Simulation summary

[LAK on r²SCAN geometries] Sb_Mg-doped MgZnO2 (Pmc2_1, 3.12% of Mg sites, 6.6×10^20 cm^-3), periodically doped ordered alloy, neutral impurities, r2SCAN cell parameters from before doping, excluding SOC (remark: not checked against measurements): doping-induced valence band edge shift (aligned at the host cores) = 0.001 eV, fraction of spectral weight preserved at the valence band edge = 91 %, Sb-projected weight of the valence-band edge = 0.0 %, doping-induced conduction band edge shift (aligned at the host cores) = 0.150 eV, spectral weight P_Km(k) of the conduction band edge state = 89 %, Sb contribution to the conduction band minimum = 4.9 %
[PBEsol on HSE06 geometries] non-crystalline HfO2 layer over a non-crystalline SiO2 underlayer, O vacancy with added H (charge -1; 1.5 Å into the amorphous HfO2 from the interface; nearest its centre are H at 0.0 Å, Hf at 2.0 Å and Hf at 2.1 Å) in a stack (remark: atoms' shifts narrowly missed their lab check; one small model of the interface): defect-induced initial-state Hf 4f core-level shift for one atom 3.5 Å from the defect center = -0.26 eV, defect-induced O 1s BE shift without final-state effects (one atom 3.8 Å from the defect center, lower signed value of the 2 site types there) = -0.63 eV, initial-state O 1s BE shift due to the defect for the atom with the higher of 2 distinct values 3.8 Å from its center = -0.15 eV, defect-induced initial-state O 1s core-level shift for one atom 3.9 Å from the defect center = -0.18 eV
[HSE06//r²SCAN+rVV10] a single W adatom on monolayer 1T-HfSe2 (remark: the same calculation in r2SCAN+rVV10 missed its lab check on barriers): surface migration energy by the hopping mechanism, easiest direction = 1.193 eV
[r²SCAN+rVV10] a shorted capacitor of tetragonal (P4mm) PbTiO3 (001) on SrO-ended SrRuO3(001) and under Pt(001), 17 cation planes thick, ending in TiO2, cubic perovskite SrRuO3 and fcc Pt strained to fit the film, abrupt single-domain model, polarized away from the top interface, planes counted from the interface that the polarization points away from (remark: not checked against measurements): layer-resolved density of states at E_F for cation layer 7 = 1.6e-05 per eV per cation, layer-resolved density of states at E_F for cation layer 8 = 4.1e-05 per eV per cation, layer-resolved density of states at E_F for cation layer 9 = 0.00080 per eV per cation, layer-resolved density of states at E_F for cation layer 10 = 0.00036 per eV per cation, layer-resolved density of states at E_F for cation layer 11 = 0.030 per eV per cation, layer-resolved density of states at E_F for cation layer 12 = 0.0018 per eV per cation
[G0W0@ωB97X-D3(BJ)//ωB97X-D3(BJ)] gaseous NbF4(NHtBu), name: (tert-butylamido)tetrafluoroniobium (remark: not checked against measurements): vertical ionization energy from occupied level 1 (counted from the HOMO, degenerate levels as one) = 10.4 eV, vertical ionization energy from occupied level 2 (counted from the HOMO, degenerate levels as one) = 12.2 eV, vertical ionization energy from occupied level 3 (counted from the HOMO, degenerate levels as one) = 12.8 eV, vertical ionization energy from occupied level 4 (counted from the HOMO, degenerate levels as one) = 13.2 eV, vertical ionization energy from occupied level 5 (counted from the HOMO, degenerate levels as one) = 13.6 eV, vertical ionization energy from occupied level 6 (counted from the HOMO, degenerate levels as one) = 13.8 eV
[DFT (r2SCAN)] La-substituted polar orthorhombic ZrO2 with La on 6.25% of cation sites and 1.56% of the O sites vacant to compensate it, Zr30La2O63 SQS (one configuration), (001) film strained biaxially by 0%, collective polarization reversal, o-t-o path (remark: the same calculation in r2SCAN+rVV10 missed its lab check; real films switch at far lower fields): intrinsic coercive field from the maximum slope of the switching path, forward = 9.6 MV/cm, E_c (intrinsic, max. path slope, backward) = 5.5 MV/cm
[a mean-field microkinetic model on rev-vdW-DF2 (worse than guessing on published processes)] thermal Ir ALD on Ir(211) with (EtCp)Ir(CHD) as the precursor, O2 as the first co-reactant and H2 as the second, doses: 10 Pa for 2 s then 100 Pa for 10 s then 100 Pa for 10 s, with 5 s purges, chd: 1,3-cyclohexadiene (remark: this model missed its lab check; every site acts as a step edge in the model; the precursor already loosens a ligand as it lands; the model has no sink for the precursor's carbon, so any that stays limits growth; the precursor may go on decomposing, so the real window may end far lower; the film may be impure; by-products leave only because the model's crowding weakens their binding; near this end, growth that counts as self-limited may still rise with the dose; near this end, a gap in growth may be false, as a full layer can jam in the model): lower bound of the atomic layer deposition temperature window, scanned over 50–400 °C = 250 °C
[ωB97X-D3(BJ)] gaseous MoO2(HCOO)(acac), acac: acetylacetonate: dipole moment μ = 6.09 D
[HSE06 ΔSCF on r²SCAN geometries] cubic Y2O3 (Ia-3), Al on Y's site next to Zr on Y's site, charge -1, on the Y site with 6 O at 2.25 to 2.33 Å, atom: Zr with 6 O at 2.01 to 2.23 Å, part of the defect (remark: such values missed their lab check, which had only other elements): Zr 3d BE shift referenced to the zirconium-on-yttrium defect with charge +1 = -0.86 eV
[HSE06-D3(BJ)//r²SCAN+rVV10] hydroxylated ZrO2 (monoclinic) (-111), 4.5 bridging OH/nm^2, reaction O-H* + O-ZrBr3* → (O)2ZrBr2* + HBr (later ligand exchange; following O-H* + ZrBr4 → O-ZrBr3* + HBr; the grafted Zr is bonded to two O and one OH of the surface), surface cell area 1.33 nm² (remark: not checked against measurements; may be largely strain): product desorption energy = 0.64 eV
[r²SCAN on HSE06 geometries] corundum (aluminum oxide), Hf(Al)–H(i), q = +1, S = 1/2, approximately C1 symmetry (remark: this charge is never the stable one): integrated spin density summed over all Al sites = 0.01 electrons, integrated spin density summed over all H sites = 0.56 electrons, integrated spin density summed over all Hf sites = 0.08 electrons, integrated spin density summed over all O sites = 0.35 electrons
[DFT (r2SCAN)] cubic aluminum arsenide (F-43m), substitutional O on the As site at the Al-core 30° Shockley partial, Burgers vector 1/6⟨112⟩, line along ⟨110⟩, glide plane (111), core structure: glide set, with its core atoms paired along the line, one defect per 16.1 Å of line: nearest-neighbor distance of O in bulk, q = +1 = 1.93 Å, Löwdin partial charge of O in the bulk for the +1 charge state = -0.80 e
[rev-vdW-DF2] α-cristobalite SiO2(101) with 4.9 single silanols per nm², band of the Hf-S stretch of SH bonded to Hf (mixed with the torsion of SH bonded to Hf; one mode per cell) at the reacting site after the step O-HfBr3* + H2S → O-HfBr2(SH)* + HBr (earlier: HfBr4 binds at O-H and loses Br as HBr), 1.6 nm² cell (remark: not checked against measurements; the product may have lower forms; less sure, as it couples to atoms that were held): infrared intensity I_⊥ (per cell, field perpendicular to the surface plane) = 0.0 km/mol
[RPBE//rev-vdW-DF2] SiH3Cl(ads) → SiH2Cl(ads) + H(ads) on CoSi2(111) (Si termination, Co precoverage 5.4 nm⁻²), 1.12 nm² surface supercell (remark: an adsorbed state may be short-lived; it may split as it lands; DFT didn't follow the whole path): activation energy (E_a) relative to the adsorbed reactant state = 0.00 eV
[DFT (r2SCAN)] wurtzite AlN (P63mc), Y on Al's site next to interstitial N, in its lowest form at each charge (remark: not checked against measurements): relaxation volume (charge state -1, electron reservoir at the VBM) = 22.5 Å^3, charge-state -1 relaxation volume, Fermi level pinned to the conduction band edge = 15.7 Å^3, dE_f/dε_∥ ((001) biaxial strain, tension positive, charge state -1, E_F = E_VBM) = -735 meV/%, minimum ∂E_form/∂ε over orientations, uniaxial tension along [100] with lateral relaxation, charge state -1, Fermi level at E_v = -263 meV/%, upper limit over orientations of the formation energy vs. tensile strain slope, uniaxial stress along [100], charge -1, Fermi energy at the valence band edge = -261 meV/%
[harmonic transition-state theory on optB88-vdW//rev-vdW-DF2] reaction Cu(P(CH3)3)(Cp)* → Cu(cyclo[CCHCHCHCH])(P(CH3)3)* + H* on Cu(111) (remark: the same calculation in rev-vdW-DF2 missed its lab check on barriers; an adsorbate's ring lies on the surface, and has nearly left its metal): log10(k_rev/s⁻¹) at 300 °C, per site at unit coverages = 2.6